First-principles data

Task: estimate the DFT-PBEsol result for YCa₂Se₃ (space group C2/m).
Answer: D(E) averaged from about 0.4 eV below to about 0.4 eV above E_F 0.299 states/eV per atom and maximum phonon frequency at Γ (simulation cell) 223.6 cm⁻¹

Q: What does DFT-r2SCAN give for Ag₄Pt₃Pd₂ (space group Fmm2)?
A: The average volume per atom is 15.9 A^3/atom.

Task: estimate the PET-OMat-S+D3(BJ) (machine-learned potential) result for CuPt-type GaInP₂ ((10-10) in-plane biaxial strain of +2%).
Answer: average volume per atom 23.4 A^3/atom

Q: What does DFT-HSE06 give for tetragonal KN₃?
A: The calculated lowest direct band-gap energy E_dir is 5.526 eV.

Q: What does DFT-r2SCAN give for HfPtGe (space group P-62m)?
A: The volumetric mass density is 14.60 g/cc, the mean distance to the closest neighbouring atom is 2.611 Å, the unit cell dimension a is 6.725 Å, the unit-cell edge length c is 3.886 Å and the shortest distance between platinum and a neighbouring atom is 2.507 Å.

Q: What does r2SCAN+SOC give for Ga₂In₂Se₃S (space group Pm) (remark: doubtful)?
A: The electron effective mass is 0.39 m_0.

Q: What does DFT-PBEsol give for RuMoBaAs₂ (space group I-4m2)?
A: The ρ(300 K) is 109.4 uOhm cm.

Task: estimate the DFT-PBEsol result for Zn₄MgS₄Se (space group R3m).
Answer: electron effective mass 0.17 m_0

Q: What does DFT-PBEsol give for W₆AlTa (space group P4/mmm)?
A: The C44 is 107.0 GPa, the Poisson's ratio (Voigt–Reuss–Hill average) is 0.333, the longitudinal wave velocity of the polycrystalline aggregate is 4.877 km s⁻¹, the polycrystalline transverse sound velocity is 2.440 km s⁻¹ and the θ_D from the mean sound velocity is 325.0 K.

Task: estimate the DFT-PBEsol result for HfMg₂GeSe₆ (space group R3).
Answer: incompressibility 62 GPa

Task: estimate the DFT (LDA) result for SnCeO₄ (space group P4/nmm) (superlattice with 2/2 periodicity).
Answer: average volume per atom 11.8 A^3/atom

Q: What does DFT-HSE06 give for Au3Cu (space group Pm-3m) (-1.5% uniaxial strain along [111]) (remark: without LO-TO splitting)?
A: The highest Γ-point phonon frequency is 158 cm⁻¹.